Computed values

r²SCAN predicts that URuSb2 [P4/nmm] has a site magnetic moment (max.) of 2.30 μB, a saturation magnetisation μ_0M_s of 0.00 T, an abs(P(E_F)) of 0.00 % and a ferromagnetic stabilization energy relative to the lowest competing magnetic order of -51 meV per magnetic atom.
r²SCAN, from the elastic constants predicts that Ca2BiScO6 [P21/c] has a longitudinal elastic wave velocity of the polycrystalline aggregate of 6.75 km s⁻¹, a S-wave velocity V_S of the polycrystalline aggregate of 3.80 km s⁻¹ and a θ_D from the elastic constants C_ij of 537 K.